Cu3In2AlO6 (C2/m, monoclinic) / PBE+U+D3(BJ) / theoretical direct band gap: 1.268 eV
TaWTe4 (P-6m2) / rev-vdW-DF2 (remark: doubtful) / electronic DOS in a window of about ±0.4 eV centered on the Fermi energy: 0.441 states/eV per atom
Ga2TeSe, neutral Ga vacancy (next to 1 Ga and 3 Te) in a sheet, 36-atom cell, from the pure elements / GGA-PBE (remark: doubtful: it includes the strain energy of another functional's geometry) / E_form: 2.19 eV
HgCd2S2Se (P3m1), (11-20) surface, 6.4 Å film / HSE / theoretical band gap Eg: 2.19 eV
PdFe3 (Fm-3m), (110) surface, 6.2 Å film / MEAM (force field) / surface energy: 1.78 J m-2
Ge4SeS3, free-standing 2D crystal / MACE-MPA-0 (machine-learned potential) / maximum zone-centre vibrational frequency of the computational cell: 289.6 1/cm / ΔE_mix vs. isostructural 2D GeSe and 2D GeS: 3.197 meV per atom
MgZn4O5 (R3m, rhombohedral), neutral Zn vacancy defect (site 2 of 4), 30-atom cell / GGA-PBEsol (remark: doubtful: the moment doesn't fit the electron count, so bands are partly filled on this k-mesh) / total spin moment ms of the cell: 1.752 μ_B / max. atomic spin moment ms: 0.297 μ_B
(110)-oriented Pb2OFCl surface (Cmme, orthorhombic), 10.6 Å film / GGA-PBEsol / ionisation energy: 5.69 eV